Simulation summary

We ran DFT (LDA) on cubic GaCo3 (Fm-3m) and found that its E_f is -0.11 eV/atom.
When trigonal BiSn2Ag6Co3 (P3m1) is calculated with PET-OMat-S (machine-learned potential), the E_f is 0.22 eV/atom.
We ran rev-vdW-DF2 on SnAu2SbBi2 (Cm) (remark: doubtful: it includes the strain energy of another functional's geometry) and found that its E_f is 0.02 eV/atom.
When monoclinic Al4Ni6Rh3Ag3 (Cm) is calculated with DFT-HSE06 (remark: doubtful: it includes the strain energy of another functional's geometry), the E_f is -0.26 eV/atom.